* TiO2 [Pnma], (001) surface, 18.1 Å film: DFT (PBEsol) computed minimum direct band gap 2.792 eV; vs lab value: bulk TiO2 (anatase, I41/amd): smallest direct gap = 3.5 eV
* tetragonal Ti₂NbN₃ [I4/mmm], (0 0 1) surface, 6.4 Å thick film: DFT (PBEsol) WF 3.16 eV